Computed values

zircon-type hafnium orthosilicate, aluminum-for-silicon substitution, net charge +1, spin quantum number 1, approx. C2 local symmetry / DD-PBE0 on HSE06 geometries (remark: a lower, rearranged state exists) / net unpaired spin on all aluminum atoms combined: -0.01 electrons / net unpaired spin on all hafnium atoms combined: -0.04 electrons / net unpaired spin on all oxygen atoms combined: 2.05 electrons / net unpaired spin on all silicon atoms combined: -0.01 electrons
elementary step cyclo[C(CH2CH3)(SiH)CHCHCHCH]* → C5H4Et* + SiH* on the NiSi(111) surface terminated by both nickel and silicon / rev-vdW-DF2 / carbon-silicon distance in the activated complex (bond being broken): 2.72 Å / ν_imag of the transition state (magnitude, slab frozen): 109 1/cm / total net Bader charge of the adsorbed species in the TS geometry: -0.80 e / ZPE correction to E_a,fwd: -0.05 eV
amorphous phase of In-Ga-Zn-O with 1:3:2 cation stoichiometry, O atom (bonded to 1 In, 1 Ga and 1 Zn; 3.20 Å from the defect) at interstitial H (charge -1; as a hydroxyl; nearest metals Ga at 2.4 Å, Ga at 2.5 Å, Zn at 2.6 Å, Zn at 2.7 Å and In at 2.8 Å) / HSE06 on r2SCAN geometries (remark: such values missed their lab check; a learned potential made the glass; metals trap two of the electrons, and in HSE06 such forms are almost never as stable as charge +1) / ¹⁷O quadrupole coupling C_Q (eQV_zz/h): 3.32 MHz
single Zn atom adsorbed on graphene / r2SCAN+rVV10 (remark: this method missed its lab check on metal adatoms) / ΔE_ads from the free atom (negative = exothermic): -0.146 eV
the reaction Ni(CH3C(O)CHC(CH2)O)* → Ni* + CH3C(O)CHC(CH2)O* on Si-terminated NiSi2(111) / rev-vdW-DF2 (remark: this method puts whole depositions too far uphill) / energy of reaction with all species adsorbed separately: 0.24 eV
bond-breaking step that turns adsorbed Al(C2H5)F2 into adsorbed Al(C2H5)F plus fluorine adatom on Al/Rh-terminated RhAl(110) / RPBE//rev-vdW-DF2 / activation energy from the adsorbed reactant: 0.58 eV / transition-state level on the energy profile, with the gas-phase reactant as zero: -0.50 eV
HfO2:Al (12.5 cat%) in the monoclinic P21/c phase with compensating V_O on 3.12% of sites, epitaxially strained to the (111) plane of the polar phase at 0% biaxial strain, in its own lowest-energy orientation, single Hf28Al4O62 SQS / r2SCAN+rVV10 / average QTAIM atomic charge of Al: 2.59 e / average QTAIM atomic charge of Hf: 2.72 e / average QTAIM atomic charge of O: -1.40 e
gas-phase DEA reaction AsOBr3 + e⁻ → AsBr3⁻ + O / CCSD(T)//ωB97X-D3(BJ) (remark: not checked against measurements) / thermochemical threshold at 0 K: 1.16 eV
dissociation step *CCCC → *CCC + *C on the (110) facet of NiAl terminated by both Al and Ni / optB88-vdW//rev-vdW-DF2 (remark: the same calculation in rev-vdW-DF2 missed its lab check) / activation energy from the adsorbed reactant: 1.59 eV
Si2N2O [Cmc21], B on Si's site next to interstitial H, charge -1, spin 1/2, about C1 symmetry, nucleus: B with 1 O at 1.48 Å and 3 N at 1.59 to 1.61 Å, part of the defect, 2.97 Å from the atom with the most spin / DD-PBE0 on HSE06 geometries (remark: this charge is never the stable one) / isotropic hyperfine parameter a for ¹¹B: -0.46 MHz / ¹¹B anisotropic hyperfine constant b (A∥ = a + 2b): 0.86 MHz / ¹¹B quadrupolar coupling constant C_Q: 0.25 MHz / Voronoi spin population of the atom: 0.000 electrons
ordered Hf0.5Zr0.5O2 [#7], copper-for-hafnium substitution, polar orthorhombic phase, Hf and Zr in alternate (001) planes, charge +2, spin 3/2, about C1 symmetry, nucleus: O with 2 Zr at 2.09 Å, 1 O at 2.19 Å and 1 Hf at 2.65 Å, 3.56 Å from the atom with the most spin / r2SCAN on HSE06 geometries (remark: a lower, rearranged state exists; in a test radical the isotropic part was over 25% off the all-electron value) / ¹⁷O A_iso: -25.8 MHz / anisotropic ¹⁷O hyperfine coupling constant b (A∥ = a + 2b): -31.5 MHz
amorphous phase of In-Ga-Zn-O with 5:1:6 cation stoichiometry, O atom (bonded to 1 In, 1 Ga and 1 Zn at 1.85 to 2.18 Å), defect-free, melt-quenched sample 1 / HSE06 on r2SCAN geometries (remark: such values missed their lab check; a learned potential made the glass; the sign means little, as η is near 1) / ¹⁷O quadrupole coupling C_Q (eQV_zz/h): 3.90 MHz